Simulation summary

1. bare Cu2O(111), ordered monolayer of the carboxylic acid C7H6O2 (R-COOH → RCOO* + H*, R = phenyl, H* on a surface anion), 4.84 molecules per nm², 3 per cell: r2SCAN+rVV10 on rev-vdW-DF2 geometries (remark: not checked against measurements; a non-stoichiometric surface may be more stable; not every molecule is bonded to the surface; protons moved, so the layer isn't quite the equation's product; includes a rearrangement of the surface) reaction energy per molecule relative to the uncoated surface and gas-phase molecules (negative = favorable) -1.72 eV
2. an isolated pair of neutral F and La atoms, lowest electronic state found, head-on collision, by centre-of-mass energy: scalar-relativistic ωB97M-V (remark: not checked against measurements) r_min at 1 eV 1.452 Å, r_min at 3 eV 1.409 Å, r_min at 10 eV 1.300 Å, r_min at 30 eV 1.139 Å, r_min at 100 eV 0.927 Å, r_min at 300 eV 0.722 Å
3. gaseous RuF(OH), name: fluoro(hydroxo)ruthenium: ωB97M-V without VV10//ωB97X-D3(BJ) (remark: not checked against measurements) average static electronic dipole polarizability 5.82 Å^3
4. Fe–Pb pair (neutral atoms, isolated), lowest-energy state found, with respect to the isolated atoms: scalar-relativistic PBE0 (remark: not checked against measurements) pair potential V(r) at r = 0.8 Å 474.7 eV, pair potential V(r) at r = 0.9 Å 295.1 eV
5. rutile TiO2 (P42/mnm), N on O's site: r2SCAN with HSE06 band edges (remark: an unsure finite-size correction; the host's gap is unsure; this method missed its lab check) (4+/5+) transition level above the valence band 0.98 eV, (4+/5+) transition level below the conduction band 2.40 eV
6. CH₂NH* dissociation to CH₂N* + H* at the (101̄5) surface of ruthenium: harmonic transition-state theory on rev-vdW-DF2 (remark: this method missed its lab check on barriers) base-10 logarithm of the forward reaction rate constant in s⁻¹ at 200 °C 3.7, base-10 logarithm of the forward reaction rate constant in s⁻¹ at 300 °C 5.4, base-10 logarithm of the forward reaction rate constant in s⁻¹ at 400 °C 6.6, log10 of the reverse rate constant in s⁻¹ at 300 °C, per site at unit coverages 1.2, log10 of the reactive sticking probability at 300 °C 0.0
7. gas-phase dissociative ionization e⁻ + WOCl4(NHMe2) → WOCl3(NHMe2) + Cl⁺ + 2 e⁻: PBE0-D3(BJ)//ωB97X-D3(BJ) (remark: not checked against measurements) 0 K thermochemical threshold energy 15.31 eV
8. unsupported 8-cation-layer HfO₂ (110) slab cleaved from the cubic Fm-3m phase, 3 H₂O(ads) per side per cell, cell area 36 Å²: r2SCAN+rVV10 (remark: not checked against measurements; the film left that phase as it relaxed, and what it became depends on the search; some molecules are loosely bound and turn easily; sensitive to the arrangement of H) bond length averaged over cation layer 1 counting inward from the surface with the higher vacuum level E_vac 2.088 Å, bond length averaged over cation layer 2 counting inward from the surface with the higher vacuum level E_vac 2.111 Å, bond length averaged over cation layer 3 counting inward from the surface with the higher vacuum level E_vac 2.122 Å, bond length averaged over cation layer 4 counting inward from the surface with the higher vacuum level E_vac 2.121 Å, bond length averaged over cation layer 5 counting inward from the surface with the higher vacuum level E_vac 2.122 Å, bond length averaged over cation layer 6 counting inward from the surface with the higher vacuum level E_vac 2.124 Å
9. pristine (100) surface of TiN, tricarbonyl(trimethylenemethane)ruthenium adsorbed on a full inhibitor layer of hexafluoroacetylacetone (enol) (bound by Hhfac → C5HO2F6* + ½ H2; 2.8 per nm²), less one molecule per cell,, surface cell area 1.78 nm²: r2SCAN+rVV10 (remark: not checked against measurements; its electronic state is in doubt) non-dissociative adsorption energy (negative if bound) -0.82 eV
10. silicon-I, C–Ga defect pair (Cᵢ–Ga_Si), spin-polarized, total moment 0 μB at charge state +1 and 1 μB at charge state 0, not the lowest-energy structure but a metastable one at charge state +1: r²SCAN (remark: one charge would lose its carrier to a band; such barriers missed their lab check, and real ones can be far lower) classical hole capture barrier at charge 0 from the configuration coordinate diagram 0.36 eV, Eb (Marcus), hole capture, q = 0 0.40 eV
11. H–Ar pair (neutral atoms, isolated), for the lowest state found, signed by the polarity of the argon end: scalar-relativistic r2SCAN dipole moment function μ(R) at R = 0.25 Å 1.39 D, dipole moment function μ(R) at R = 0.3 Å 2.00 D, dipole moment function μ(R) at R = 0.35 Å 2.53 D, dipole moment function μ(R) at R = 0.4 Å 2.76 D, dipole moment function μ(R) at R = 0.45 Å 2.86 D, dipole moment function μ(R) at R = 0.5 Å 2.90 D
12. cubic ruthenium aluminide (RuAl) (Pm3̄m), free-standing 0.75 nm thick (100) film, 5-atomic-layer slab, Al termination on both surfaces, ordered F overlayer adsorbed on the upper one at a coverage of 5.6 atoms/nm²: r²SCAN (remark: not checked against measurements) energy of adsorption per fluorine atom from 1/2 F₂, negative when bound, neglecting zero-point vibrations -4.69 eV
13. the reaction SiI3CH2CHCH2* → SiI2CH2CHCH2* + I* on Ni/Si-terminated NiSi(111): RPBE//rev-vdW-DF2 activation energy (Ea) relative to the adsorbed reactant state 0.67 eV, transition-state energy relative to the gas-phase reactant 0.24 eV
14. gas-phase reaction IrCl(CO)2 + SiH4 → IrH(CO)2 + SiH3Cl: ωB97M(2)//PBE0-D3(BJ) (remark: not checked against measurements) ΔH_298K for the reaction 38.6 kJ/mol
15. low quartz (silicon dioxide), substitutional C impurity at the Si site, total spin moment of 1 μB in the +1 charge state and 0 μB in the 0 charge state: HISS (remark: from an extrapolated curve; such values missed their lab check) Franck–Condon shift dFC in charge state +1, from the geometry of charge state 0 2.75 eV
16. isolated Ru adatom on a pseudomorphic Ni monolayer on Cu(111): GGA-PBEsol (remark: not checked against measurements; the added element's arrangement is assumed) lowest hopping diffusion barrier 0.109 eV
17. MoBr* → Mo* + Br* on Si-terminated tetragonal MoSi₂(112) with 12.1 preadsorbed O atoms per nm², supercell area of 1.24 nm²: optB88-vdW//rev-vdW-DF2 (remark: the same calculation in rev-vdW-DF2 missed its lab check on clean surfaces' barriers; the surface itself rearranges; the layer rearranges into a higher form than its reference, and a lower one may exist; the layer has a lower arrangement that the search missed; may include a further rebuilding of the surface) activation energy (Ea) relative to the adsorbed reactant state 0.20 eV
18. otherwise H-terminated Si(001)-(2×1), reaction SiCl4(g) → SiCl3* + Cl* (dissociative adsorption; SiCl3 goes to the Ge atom and Cl to the Si atom) at the two atoms of one dimer (bare Si and bare Ge), 2.36 nm² supercell: rev-vdW-DF2//r2SCAN+rVV10 (remark: r2SCAN+rVV10 missed its lab check on barriers) energy barrier measured from the adsorbed state 0.37 eV, ΔE‡ measured from the infinitely separated reactants -0.03 eV, reverse activation barrier Ea(rev) 2.13 eV, effective energy barrier (largest climb from any state to any later state on the path) 0.37 eV
19. layered hexagonal (held flat) AlN with Lu on 33.3% of the cation sites, stress-free, one quasi-random Al32Lu16N48 cell: r2SCAN+rVV10 mean qB(Al) 2.50 e, mean qB(Lu) 1.92 e, mean qB(N) -2.31 e
20. monolayer GeSe in the SnS structure, +4% armchair strain, transverse lattice parameter fixed, optimized from a polar starting geometry: r²SCAN (remark: not checked against measurements) lattice constant along the armchair direction 4.943 Å, zigzag lattice parameter azz 3.753 Å, height difference h between the uppermost and lowermost atomic planes 2.62 Å, polar displacement of the metal atoms along the armchair direction 0.746 Å, 2D in-plane polarisation 525 pC/m, metal-ion effective charge averaged over its polar off-centering 4.1 e
21. gaseous TiCp(NMe2)3⁻, doublet, anion of: (cyclopentadienyl)tris(dimethylamido)titanium: ωB97X-D3(BJ) shortest central atom–ligand distance d(Ti–C) 2.438 Å, maximum Ti–C distance (central atom to ligand) 2.509 Å, shortest central atom–ligand distance d(Ti–N) 1.990 Å, maximum Ti–N distance (central atom to ligand) 2.008 Å, θ_min(Cp–Ti–N) 112 degrees, Cp-Ti-N angle (max.) 125 degrees
22. gaseous SiCl3(acac)⁺, doublet, in loosely held pieces, cation of: (acetylacetonato)trichlorosilane: ωB97X-D3(BJ) zero-point energy 3.268 eV
23. gas-phase electron-impact dissociative ionization TeCl(NCO) + e⁻ → Cl⁺ + Te(NCO) + 2e⁻: ωB97M-V//ωB97X-D3(BJ) (remark: not checked against measurements) 0 K thermochemical threshold energy 15.51 eV
24. gas-phase dissociation Rh(EtCp)(C2H4)2 → Rh(EtCp)(C2H4) + C2H4: r2SCAN-D4//ωB97X-D3(BJ) (remark: not checked against measurements) bond dissociation energy at 0 K 1.79 eV
25. zinc-blende ZnSe (F-43m), C on Zn's site: r2SCAN with HSE06 band edges ZPL (e⁻ capture at q = +1) 1.23 eV, Franck–Condon relaxation energy on electron trapping by the +1 charge state 0.83 eV, average phonon energy for electron capture in charge state +1 30 meV, lower bound to the Huang-Rhys S factor for electron capture at a centre in charge state +1 28.1, classical barrier height Eb for radiationless electron capture at defect charge +1 0.05 eV
26. amorphous InGaZnO4 of low density (4.75 g/cm³), O atom (bonded to 1 In, 1 Ga and 1 Zn; 2.80 Å from the defect) at an O vacancy holding one H (charge -1; as H on metal; the missing O was bonded to 2 In and 1 Ga; nearest metals Ga at 1.9 Å, In at 2.0 Å, In at 3.1 Å, Zn at 3.1 Å and In at 3.8 Å): r²SCAN (remark: not checked against measurements; a learned potential made the glass; it may ionize in a larger cell; metals trap two of the electrons, and in HSE06 such forms are almost never as stable as charge +1; without the cell's charged background, about 0.2 eV higher per unit of positive charge; with the core hole its sign may differ) initial-state O 1s core-level shift (CLS) from the mean O binding energy in the defect-free film 0.13 eV, O 1s binding energy shift without final-state effects, relative to the same atom in the absence of the defect 0.28 eV
27. damiaoite (In₂Pt): PBEsol + Boltzmann transport with electron-phonon scattering (remark: the same calculation in r2SCAN missed its lab check on Hall coefficients for a constant mean free path) initial slope dρ_H/dB of the ordinary Hall resistivity at 295 K (negative if electron-like) 1.59 ×10⁻¹⁰ m³/C, lattice-scattering-limited Hall mobility at 295 K 29 cm2/V·s
28. Mo vacancy near the interface of h-BN on monolayer MoS2, 3.1 Å into the monolayer MoS2 from interface 2, at a site bonded to 6 S, Fermi level at the VBM of monolayer MoS2, against bcc Mo: HSE06+D3(BJ) (remark: one site in one model; not converged with the cell's size; a broken-symmetry spin state; a hybrid's energy for a metal is a doubtful reference; not checked against measurements) formation energy of the defect with charge q = +2 8.15 eV, formation energy of the defect with charge q = 0 7.93 eV
29. cubic carbon (C) (Fd3̄m), substitutional Pd, charge state +1, 1 unpaired electron, free-carrier scattering neglected, defect concentration 1 × 10²⁰ cm⁻³: PBEsol (partly with r2SCAN force constants) + T-matrix and Boltzmann transport (remark: the same calculation in r2SCAN missed its lab check on dopants that give free carriers; leaves out scattering by the defect's spin or reorientation; rough, as its spin state depends on the k-points) loss of lattice thermal conductivity (LTC) at 300 K 84 %, 300 K thermal resistivity rise due to defects 2.3 m K/kW
30. gaseous NiCpF⁻, anion of: (cyclopentadienyl)fluoronickel: ωB97M-V//ωB97X-D3(BJ) lowest-energy spin multiplicity 2
31. tetragonal (P42/nmc) ZrO2 with Ca on 9.38% of the cation sites and compensating vacancies on 4.69% of the O sites, stress-free, one quasi-random Zr29Ca3O61 cell: HSE (remark: the same calculation in r2SCAN+rVV10 missed its lab check; the tetragonal cell is distorted, and is tetragonal only on average) direction-averaged clamped-strain static permittivity 34.9, smallest principal static relative permittivity, strain-clamped 26.9, intermediate principal static κ at fixed strain 35.2, highest principal static k value at fixed strain 42.5
32. H₃O⁺-promoted hydrolysis of the Si–N bond of the Si3N4 model cluster Si(OH)₃-NH₂ in water, 1 further explicit water, etchant at 1 mol/L, associative path: r2SCAN-D4/SMD//B3LYP-D4 (remark: this method missed its lab check; with so few waters the separated reactants lie too high, so the etchant seems too reactive; ωB97M-V's Si-N barriers are far below those from measured etch rates) Gibbs free energy barrier at 25 °C (largest rise from the reactants or any preceding minimum) 36.0 kJ/mol, base-10 logarithm of the per-bond Eyring rate in s⁻¹ at 25 °C and an etchant concentration of 1 mol L⁻¹ 6.5